Calculated properties

Zn2Ga2O5 [R3m, No. 160], conduction electrons
functional: HSE06 + SOC
maximum power factor divided by relaxation time at 300 K: 2.1 ×10¹⁰ W/(m K² s)
maximum power factor divided by relaxation time at 600 K: 5.8 ×10¹⁰ W/(m K² s)
maximum power factor divided by relaxation time at 900 K: 10 ×10¹⁰ W/(m K² s)